Simulation summary

crystal	symmetry	system	method	formation energy [eV per atom]	measured
LaCu11Ga	C2/m	-	r2SCAN meta-GGA	-0.1	-
As4O6	Cmcm	-	r2SCAN+rVV10	-1.3	As2O3 (phase not stated): formation enthalpy -157 kcal/mol (298 K)
Li7MgBi	P3m1	-	r2SCAN+rVV10	-0.3	-
GeSi2O6	Pnma	-	r2SCAN meta-GGA	-2.5	-
MgCuGaSn3As6	P-42m	-	r2SCAN+rVV10	-0.2	-
CaY2HfTe6	C2/m	-	r2SCAN meta-GGA	-1.5	-
Ca7MnHf6N14	R-3	-	r2SCAN meta-GGA	-1.7	-
CaV3O4	Cmmm	-	r2SCAN+U	-2.4	-
brownmillerite-type Ca2MnGaO5	Ima2	-	r2SCAN meta-GGA	-2.7	-
Na3MoO5	P4/nmm	-	r2SCAN+U	-1.9	-
LiTiV2F15	R3c	without spin polarization	r2SCAN+U+rVV10	-3.0	-
Bi2MgCdZnI12	P312	-	r2SCAN meta-GGA	-0.7	-